Relaxed structures from a DFT study of Si2H6 adsorbed on Ru/Si-terminated CsCl-type RuSi(110) precovered with 6.2 CO per nm²

They can include metastable forms and reference structures, such as a clean host or a free molecule. Learned potentials proposed many of the starting structures, and made any amorphous part.

A slab (C6H6O6Ru32Si34), relaxed in rev-vdW-DF2 with the first 32 atoms held:
84
Lattice="10.1525 0 0 -3.3842 9.5719 0 0 0 25" pbc="T T F"
Ru 0.846 1.196 6
Si 3.384 1.196 6
Ru 5.922 1.196 6
Si 8.46 1.196 6
Si 0 3.59 6
Ru 2.538 3.59 6
Si 5.076 3.59 6
Ru 7.614 3.59 6
Ru -0.846 5.982 6
Si 1.692 5.982 6
Ru 4.23 5.982 6
Si 6.768 5.982 6
Si -1.692 8.375 6
Ru 0.846 8.375 6
Si 3.384 8.375 6
Ru 5.922 8.375 6
Si 0 0 8.072
Ru 2.538 0 8.072
Si 5.076 0 8.072
Ru 7.614 0 8.072
Ru -0.846 2.393 8.072
Si 1.692 2.393 8.072
Ru 4.23 2.393 8.072
Si 6.768 2.393 8.072
Si -1.692 4.786 8.072
Ru 0.846 4.786 8.072
Si 3.384 4.786 8.072
Ru 5.922 4.786 8.072
Ru -2.538 7.179 8.072
Si 0 7.179 8.072
Ru 2.538 7.179 8.072
Si 5.076 7.179 8.072
Si 3.372 1.207 10.135
Si 0.001 3.591 10.141
Si 1.694 5.993 10.141
Si 6.781 5.974 10.146
Si -1.69 8.373 10.147
Ru 0.818 1.22 10.166
Ru 5.928 1.191 10.158
Si 8.45 1.183 10.159
Ru 2.557 3.581 10.172
Si 5.079 3.589 10.15
Ru 7.6 3.598 10.179
Ru -0.811 5.964 10.171
Ru 4.214 5.997 10.166
Ru 5.969 8.35 10.158
Ru 0.806 8.403 10.166
Si 3.388 8.38 10.175
Si -0.005 0.016 12.196
Si 5.014 0.031 12.177
Si 6.763 2.329 12.201
Si 1.662 2.4 12.191
Si -1.661 4.791 12.197
Si 3.397 4.819 12.191
Si 0.024 7.178 12.217
Si 5.121 7.162 12.172
Ru 4.332 9.498 12.238
Ru 2.445 0.059 12.31
Ru 4.288 2.352 12.304
Ru 9.236 2.452 12.335
Ru 0.946 4.771 12.322
Ru 5.855 4.827 12.3
Ru -2.445 7.112 12.315
Ru 2.495 7.295 12.283
H 3.139 6.605 13.629
H 4.342 9.528 14.002
C 9.312 2.267 14.222
C 3.993 2.583 14.171
C 6.2 4.563 14.152
C 0.853 4.933 14.212
C 7.417 7.282 14.185
C -0.788 9.504 14.2
Si 2.974 8.613 14.28
H 5.391 0.085 14.769
O 3.802 2.74 15.299
O 6.435 4.381 15.269
O 7.211 7.385 15.318
O 9.338 2.136 15.37
O 0.823 5.054 15.362
O -0.714 9.426 15.351
H 4.495 6.348 15.935
Si 3.679 7.551 16.264
H 2.434 7.141 16.975
H 4.461 8.512 17.095

A slab (C6H6O6Ru32Si34), relaxed in rev-vdW-DF2 with the first 32 atoms held:
84
Lattice="10.1525 0 0 -3.3842 9.5719 0 0 0 25" pbc="T T F"
Ru 0.846 1.196 6
Si 3.384 1.196 6
Ru 5.922 1.196 6
Si 8.46 1.196 6
Si 0 3.59 6
Ru 2.538 3.59 6
Si 5.076 3.59 6
Ru 7.614 3.59 6
Ru -0.846 5.982 6
Si 1.692 5.982 6
Ru 4.23 5.982 6
Si 6.768 5.982 6
Si -1.692 8.375 6
Ru 0.846 8.375 6
Si 3.384 8.375 6
Ru 5.922 8.375 6
Si 0 0 8.072
Ru 2.538 0 8.072
Si 5.076 0 8.072
Ru 7.614 0 8.072
Ru -0.846 2.393 8.072
Si 1.692 2.393 8.072
Ru 4.23 2.393 8.072
Si 6.768 2.393 8.072
Si -1.692 4.786 8.072
Ru 0.846 4.786 8.072
Si 3.384 4.786 8.072
Ru 5.922 4.786 8.072
Ru -2.538 7.179 8.072
Si 0 7.179 8.072
Ru 2.538 7.179 8.072
Si 5.076 7.179 8.072
Si 3.388 1.194 10.144
Si 8.456 1.198 10.137
Si 5.085 3.584 10.148
Si 6.772 5.98 10.146
Si -1.696 8.377 10.139
Ru 0.82 1.211 10.156
Ru 5.942 1.177 10.177
Si 0.002 3.603 10.16
Ru 2.564 3.572 10.178
Ru 7.603 3.6 10.184
Ru -0.83 5.973 10.164
Si 1.689 5.989 10.186
Ru 4.22 5.995 10.16
Ru 0.815 8.397 10.174
Si 3.37 8.368 10.16
Ru 5.936 8.365 10.159
Si 10.139 0.009 12.167
Si 1.664 2.372 12.15
Si 6.763 2.373 12.197
Si -1.64 4.811 12.216
Si 3.413 4.812 12.159
Si -0.012 7.17 12.196
Si 5.072 7.175 12.177
Si 1.68 9.569 12.221
Ru 2.456 0.049 12.314
Ru 4.291 2.348 12.315
Ru 9.249 2.431 12.319
Ru 0.905 4.749 12.296
Ru 5.864 4.834 12.31
Ru -2.487 7.139 12.292
Ru 2.471 7.223 12.274
Ru 4.296 9.517 12.311
H 1.691 4.127 13.608
H 3.263 6.836 13.699
C 7.526 0.021 14.202
C 2.407 0.07 14.215
C -0.736 2.307 14.209
C 4.05 2.55 14.189
C 6.17 4.617 14.175
C 7.325 7.334 14.155
Si 0.493 5.34 14.7
Si 1.889 7.208 14.792
H -0.937 5.568 15.076
H 1.354 8.544 15.182
O 3.896 2.699 15.324
O 6.37 4.468 15.304
O 7.069 7.461 15.274
O 2.309 0.128 15.364
O 7.436 0.058 15.354
O -0.633 2.22 15.356
H 1.011 4.34 15.687
H 3.003 6.924 15.761

A slab (C6H6O6Ru32Si34), relaxed in rev-vdW-DF2 with the first 32 atoms held:
84
Lattice="10.1525 0 0 -3.3842 9.5719 0 0 0 25" pbc="T T F"
Ru 0.846 1.196 6
Si 3.384 1.196 6
Ru 5.922 1.196 6
Si 8.46 1.196 6
Si 0 3.59 6
Ru 2.538 3.59 6
Si 5.076 3.59 6
Ru 7.614 3.59 6
Ru -0.846 5.982 6
Si 1.692 5.982 6
Ru 4.23 5.982 6
Si 6.768 5.982 6
Si -1.692 8.375 6
Ru 0.846 8.375 6
Si 3.384 8.375 6
Ru 5.922 8.375 6
Si 0 0 8.072
Ru 2.538 0 8.072
Si 5.076 0 8.072
Ru 7.614 0 8.072
Ru -0.846 2.393 8.072
Si 1.692 2.393 8.072
Ru 4.23 2.393 8.072
Si 6.768 2.393 8.072
Si -1.692 4.786 8.072
Ru 0.846 4.786 8.072
Si 3.384 4.786 8.072
Ru 5.922 4.786 8.072
Ru -2.538 7.179 8.072
Si 0 7.179 8.072
Ru 2.538 7.179 8.072
Si 5.076 7.179 8.072
Ru 0.782 1.241 10.133
Si 3.366 1.173 10.146
Ru 4.297 5.936 10.137
Si 1.712 6.007 10.145
Si 3.368 8.348 10.145
Si -1.676 8.4 10.146
Ru 0.847 8.374 10.079
Ru 5.916 1.191 10.172
Si 8.449 1.194 10.16
Si -0.002 3.601 10.16
Ru 2.538 3.59 10.174
Si 5.077 3.578 10.161
Ru 7.614 3.59 10.182
Ru -0.843 5.991 10.172
Si 6.779 5.985 10.161
Ru 5.922 8.375 10.174
Ru 2.537 0.001 12.084
Ru 2.546 7.173 12.087
Si 0.029 0.035 12.21
Si 1.669 2.354 12.21
Si 6.742 2.363 12.203
Si -1.672 4.821 12.204
Si 3.407 4.82 12.219
Si 5.051 7.146 12.219
Si 0.025 7.211 12.244
Si 1.67 9.537 12.244
Ru 4.206 2.38 12.33
Ru 9.293 2.403 12.334
Ru 0.857 4.8 12.322
Ru 5.943 4.771 12.341
Ru -2.535 7.206 12.33
Ru 4.22 9.556 12.322
C 4.012 2.339 14.215
C 9.168 2.491 14.231
C 6.051 4.695 14.239
C 1.035 4.757 14.202
C -2.563 7.404 14.214
C 4.316 9.406 14.202
O 1.149 4.678 15.349
O 4.425 9.326 15.35
O 3.865 2.335 15.36
O 9.072 2.559 15.379
O 6.141 4.631 15.387
O -2.611 7.546 15.36
H 3.698 6.358 15.611
H 0.199 7.351 15.574
H 1.585 9.308 15.551
Si 1.187 8.13 16.379
Si 3.061 6.809 16.89
H 0.508 8.626 17.613
H 2.657 5.606 17.674
H 4.06 7.593 17.671

A slab (C6H6O6Ru32Si34), relaxed in rev-vdW-DF2 with the first 32 atoms held:
84
Lattice="10.1525 0 0 -3.3842 9.5719 0 0 0 25" pbc="T T F"
Ru 0.846 1.196 6
Si 3.384 1.196 6
Ru 5.922 1.196 6
Si 8.46 1.196 6
Si 0 3.59 6
Ru 2.538 3.59 6
Si 5.076 3.59 6
Ru 7.614 3.59 6
Ru -0.846 5.982 6
Si 1.692 5.982 6
Ru 4.23 5.982 6
Si 6.768 5.982 6
Si -1.692 8.375 6
Ru 0.846 8.375 6
Si 3.384 8.375 6
Ru 5.922 8.375 6
Si 0 0 8.072
Ru 2.538 0 8.072
Si 5.076 0 8.072
Ru 7.614 0 8.072
Ru -0.846 2.393 8.072
Si 1.692 2.393 8.072
Ru 4.23 2.393 8.072
Si 6.768 2.393 8.072
Si -1.692 4.786 8.072
Ru 0.846 4.786 8.072
Si 3.384 4.786 8.072
Ru 5.922 4.786 8.072
Ru -2.538 7.179 8.072
Si 0 7.179 8.072
Ru 2.538 7.179 8.072
Si 5.076 7.179 8.072
Si 3.4 1.216 10.136
Ru 5.977 1.158 10.121
Si 8.47 1.196 10.15
Ru 2.492 3.623 10.112
Si 5.063 3.568 10.137
Ru 0.863 1.192 10.168
Si 0.008 3.613 10.171
Ru 7.617 3.584 10.173
Ru -0.887 6.011 10.166
Si 1.673 5.968 10.171
Ru 4.241 5.968 10.169
Si 6.759 5.979 10.154
Si -1.692 8.385 10.153
Ru 0.852 8.374 10.173
Si 3.388 8.366 10.15
Ru 5.924 8.374 10.182
Ru 4.202 2.412 12.063
Si 0.037 0.028 12.203
Si 5.099 0.07 12.202
Si 6.709 2.348 12.203
Si 1.71 2.397 12.221
Si -1.695 4.812 12.197
Ru 0.811 4.812 12.219
Si 3.386 4.767 12.222
Si 5.062 7.136 12.203
Si -0.026 7.173 12.197
Ru 7.6 0.012 12.316
Ru -0.809 2.378 12.307
Ru 5.952 4.738 12.337
Ru 2.565 7.151 12.307
Ru 7.573 7.207 12.348
Ru -0.792 9.558 12.336
H 0.71 4.882 14.064
C 2.7 0.118 14.219
C 9.08 2.609 14.162
C 5.865 4.592 14.22
C 7.515 7.247 14.242
C 2.262 7.32 14.162
C 4.409 9.447 14.204
H 1.605 2.765 15.073
H 3.007 4.741 15.069
Si 1.611 4.246 15.206
O 8.895 2.789 15.293
O 2.033 7.433 15.295
O 4.542 9.352 15.348
O 2.794 0.194 15.369
O 5.825 4.476 15.37
O 7.456 7.288 15.396
H -0.656 5.878 16.708
Si 0.499 5.042 17.138
H 0.025 3.873 17.93
H 1.456 5.854 17.939

A slab (C6H6O6Ru32Si34), relaxed in rev-vdW-DF2 with the first 32 atoms held:
84
Lattice="10.1525 0 0 -3.3842 9.5719 0 0 0 25" pbc="T T F"
Ru 0.846 1.196 6
Si 3.384 1.196 6
Ru 5.922 1.196 6
Si 8.46 1.196 6
Si 0 3.59 6
Ru 2.538 3.59 6
Si 5.076 3.59 6
Ru 7.614 3.59 6
Ru -0.846 5.982 6
Si 1.692 5.982 6
Ru 4.23 5.982 6
Si 6.768 5.982 6
Si -1.692 8.375 6
Ru 0.846 8.375 6
Si 3.384 8.375 6
Ru 5.922 8.375 6
Si 0 0 8.072
Ru 2.538 0 8.072
Si 5.076 0 8.072
Ru 7.614 0 8.072
Ru -0.846 2.393 8.072
Si 1.692 2.393 8.072
Ru 4.23 2.393 8.072
Si 6.768 2.393 8.072
Si -1.692 4.786 8.072
Ru 0.846 4.786 8.072
Si 3.384 4.786 8.072
Ru 5.922 4.786 8.072
Ru -2.538 7.179 8.072
Si 0 7.179 8.072
Ru 2.538 7.179 8.072
Si 5.076 7.179 8.072
Si 3.361 1.194 10.127
Si 8.475 1.217 10.127
Si 0.016 3.615 10.133
Si 5.053 3.574 10.138
Si 1.711 5.999 10.141
Si 6.758 5.96 10.137
Si -1.705 8.355 10.141
Ru 0.847 1.2 10.162
Ru 5.904 1.198 10.153
Ru 2.535 3.601 10.168
Ru 7.621 3.582 10.15
Ru -0.839 5.993 10.168
Ru 4.225 5.989 10.188
Ru 0.861 8.367 10.187
Si 3.41 8.389 10.188
Ru 5.94 8.362 10.156
Si 4.989 0.024 12.153
Ru 7.705 0.096 12.225
Si 1.673 2.426 12.184
Si 6.761 2.356 12.161
Si 8.459 4.78 12.156
Si 0.031 7.211 12.22
Si 5.114 7.153 12.193
Si 6.757 9.563 12.177
Ru 4.145 2.322 12.305
Ru -0.791 2.489 12.306
Ru 5.883 4.668 12.273
Si 3.375 4.809 12.297
Ru 0.893 4.903 12.306
Ru 7.561 7.079 12.317
Ru -0.94 9.499 12.305
Ru 2.673 7.321 12.429
H 8.014 0.056 13.891
C 6.188 4.445 14.14
C 9.289 2.284 14.194
C 4.08 2.395 14.203
C 0.579 4.896 14.181
C 7.585 7.056 14.217
Si 3.069 8.934 14.23
C -0.964 9.531 14.207
H 3.361 4.79 14.425
Si 3.343 6.297 14.633
H 5.424 0.283 14.801
H 4.736 6.55 15.104
O 9.235 2.11 15.336
O 6.421 4.235 15.253
O 0.318 4.905 15.307
O 3.998 2.443 15.354
O 7.574 7.026 15.372
O -1.006 9.537 15.36
H 3.758 8.47 15.481
H 2.374 6.462 15.757

A slab (C6H6O6Ru32Si34), relaxed in rev-vdW-DF2 with the first 32 atoms held:
84
Lattice="10.1525 0 0 -3.3842 9.5719 0 0 0 27.5" pbc="T T F"
Ru 0.846 1.196 6
Si 3.384 1.196 6
Ru 5.922 1.196 6
Si 8.46 1.196 6
Si 0 3.59 6
Ru 2.538 3.59 6
Si 5.076 3.59 6
Ru 7.614 3.59 6
Ru -0.846 5.982 6
Si 1.692 5.982 6
Ru 4.23 5.982 6
Si 6.768 5.982 6
Si -1.692 8.375 6
Ru 0.846 8.375 6
Si 3.384 8.375 6
Ru 5.922 8.375 6
Si 0 0 8.072
Ru 2.538 0 8.072
Si 5.076 0 8.072
Ru 7.614 0 8.072
Ru -0.846 2.393 8.072
Si 1.692 2.393 8.072
Ru 4.23 2.393 8.072
Si 6.768 2.393 8.072
Si -1.692 4.786 8.072
Ru 0.846 4.786 8.072
Si 3.384 4.786 8.072
Ru 5.922 4.786 8.072
Ru -2.538 7.179 8.072
Si 0 7.179 8.072
Ru 2.538 7.179 8.072
Si 5.076 7.179 8.072
Ru 5.988 1.141 10.133
Si 3.396 1.225 10.144
Ru 2.471 3.646 10.132
Si 5.067 3.559 10.145
Ru 4.298 5.925 10.133
Si 1.701 6.013 10.144
Si 3.371 8.345 10.145
Ru 0.78 8.429 10.133
Ru 0.844 1.205 10.175
Si 8.465 1.186 10.164
Si -0.005 3.6 10.163
Ru 7.619 3.579 10.177
Ru -0.851 5.993 10.177
Si 6.774 5.972 10.163
Si -1.696 8.385 10.162
Ru 5.924 8.366 10.177
Ru 4.226 2.396 12.066
Ru 2.542 7.173 12.068
Si 0.002 0.001 12.202
Si 1.721 2.434 12.216
Si 6.738 2.352 12.222
Si -1.692 4.787 12.208
Si 3.384 4.785 12.247
Si 5.047 7.136 12.218
Si 0.03 7.218 12.227
Ru 2.545 0.028 12.339
Si 5.078 -0.001 12.254
Ru -0.84 2.386 12.328
Ru 5.93 4.749 12.341
Ru 0.837 4.82 12.34
Ru 7.61 7.184 12.33
Ru 4.224 9.542 12.34
C 2.549 0.249 14.224
C 9.284 2.4 14.225
C 5.84 4.589 14.232
C 0.919 4.948 14.232
C -2.531 7.179 14.226
C 4.239 9.34 14.228
O 2.551 0.413 15.367
O 9.263 2.409 15.379
O 5.773 4.468 15.378
O 0.971 5.029 15.382
O -2.522 7.177 15.381
O 4.258 9.2 15.373
H 2.036 7.526 16.441
H 4.943 0.093 17.464
H -0.052 7.855 17.62
Si 1.404 8.188 17.624
Si 2.408 7.469 19.618
H 3.874 7.746 19.593
H 2.2 6.003 19.805
H 1.805 8.19 20.777

A slab (C6H6O6Ru32Si34), relaxed in rev-vdW-DF2 with the first 32 atoms held:
84
Lattice="10.1525 0 0 -3.3842 9.5719 0 0 0 27.5" pbc="T T F"
Ru 0.846 1.196 6
Si 3.384 1.196 6
Ru 5.922 1.196 6
Si 8.46 1.196 6
Si 0 3.59 6
Ru 2.538 3.59 6
Si 5.076 3.59 6
Ru 7.614 3.59 6
Ru -0.846 5.982 6
Si 1.692 5.982 6
Ru 4.23 5.982 6
Si 6.768 5.982 6
Si -1.692 8.375 6
Ru 0.846 8.375 6
Si 3.384 8.375 6
Ru 5.922 8.375 6
Si 0 0 8.072
Ru 2.538 0 8.072
Si 5.076 0 8.072
Ru 7.614 0 8.072
Ru -0.846 2.393 8.072
Si 1.692 2.393 8.072
Ru 4.23 2.393 8.072
Si 6.768 2.393 8.072
Si -1.692 4.786 8.072
Ru 0.846 4.786 8.072
Si 3.384 4.786 8.072
Ru 5.922 4.786 8.072
Ru -2.538 7.179 8.072
Si 0 7.179 8.072
Ru 2.538 7.179 8.072
Si 5.076 7.179 8.072
Si 8.45 1.167 10.145
Ru 5.855 1.252 10.133
Ru 7.681 3.533 10.133
Si 5.086 3.619 10.144
Ru 4.164 6.037 10.132
Si 6.758 5.953 10.145
Ru 5.989 8.32 10.133
Si 3.394 8.405 10.145
Ru 0.85 1.187 10.177
Si 3.379 1.206 10.164
Si 0.005 3.579 10.164
Ru 2.534 3.599 10.177
Ru -0.842 5.973 10.177
Si 1.687 5.992 10.164
Si -1.687 8.365 10.163
Ru 0.842 8.385 10.177
Ru 7.613 0 12.066
Ru 5.922 4.784 12.066
Si 5.105 0.04 12.222
Si 1.692 2.393 12.208
Si 6.768 2.393 12.247
Si 8.432 4.745 12.22
Si 3.414 4.826 12.222
Si 0 7.179 12.208
Si 5.076 7.178 12.246
Si 6.738 9.532 12.221
Ru 4.227 2.425 12.344
Ru 9.308 2.36 12.342
Ru 0.846 4.786 12.332
Ru 7.613 7.146 12.341
Ru 2.539 7.21 12.341
Ru -0.846 9.57 12.331
C 2.527 0.003 14.228
C 9.239 2.187 14.232
C 4.288 2.598 14.234
C 0.851 4.783 14.229
C 7.553 6.96 14.23
C 2.597 7.388 14.232
O 2.519 0.006 15.383
O 9.187 2.06 15.378
O 4.332 2.726 15.38
O 0.854 4.779 15.383
O 7.505 6.821 15.375
O 2.644 7.52 15.377
H 3.273 4.992 17.777
H 1.746 1.748 18.383
H 4.927 3.541 18.796
Si 3.625 4.238 19.019
Si 1.944 2.687 19.529
H 0.654 3.389 19.797
H 3.794 5.214 20.136
H 2.315 1.893 20.737

A slab (C6O6Ru32Si32), relaxed in rev-vdW-DF2 with the first 32 atoms held:
76
Lattice="10.1525 0 0 -3.3842 9.5719 0 0 0 25" pbc="T T F"
Ru 0.846 1.196 6
Si 3.384 1.196 6
Ru 5.922 1.196 6
Si 8.46 1.196 6
Si 0 3.59 6
Ru 2.538 3.59 6
Si 5.076 3.59 6
Ru 7.614 3.59 6
Ru -0.846 5.982 6
Si 1.692 5.982 6
Ru 4.23 5.982 6
Si 6.768 5.982 6
Si -1.692 8.375 6
Ru 0.846 8.375 6
Si 3.384 8.375 6
Ru 5.922 8.375 6
Si 0 0 8.072
Ru 2.538 0 8.072
Si 5.076 0 8.072
Ru 7.614 0 8.072
Ru -0.846 2.393 8.072
Si 1.692 2.393 8.072
Ru 4.23 2.393 8.072
Si 6.768 2.393 8.072
Si -1.692 4.786 8.072
Ru 0.846 4.786 8.072
Si 3.384 4.786 8.072
Ru 5.922 4.786 8.072
Ru -2.538 7.179 8.072
Si 0 7.179 8.072
Ru 2.538 7.179 8.072
Si 5.076 7.179 8.072
Ru 5.857 1.229 10.123
Ru 4.283 5.93 10.123
Ru 5.977 8.324 10.124
Ru 0.778 8.409 10.125
Si 3.391 8.384 10.132
Ru 0.821 1.2 10.171
Si 3.367 1.184 10.163
Si 8.439 1.167 10.158
Si 0.001 3.591 10.161
Ru 2.517 3.597 10.174
Si 5.063 3.574 10.156
Ru 7.626 3.568 10.172
Ru -0.83 5.964 10.173
Si 1.72 6.022 10.163
Si 6.762 5.962 10.163
Si -1.702 8.358 10.155
Ru 2.58 7.243 12.072
Ru 4.223 9.556 12.077
Si 6.753 2.323 12.196
Si 1.666 2.407 12.186
Si -1.667 4.768 12.187
Si 3.396 4.866 12.198
Si 0.068 7.214 12.199
Si 6.71 9.536 12.197
Ru 4.187 2.337 12.307
Ru 5.891 4.72 12.308
Ru 7.585 7.113 12.308
Si 5.055 7.2 12.329
Ru -0.906 9.527 12.31
Si 1.723 9.561 12.33
Ru -0.848 2.398 12.352
Ru 0.885 4.832 12.352
C 2.345 0.053 14.208
C 9.235 2.283 14.242
C 4.016 2.487 14.2
C 6.056 4.601 14.203
C 0.963 4.939 14.243
C -2.402 7.019 14.204
O 3.888 2.582 15.342
O 6.161 4.503 15.348
O -2.292 6.94 15.349
O 2.239 0.109 15.355
O 9.191 2.212 15.394
O 1.021 5.015 15.393
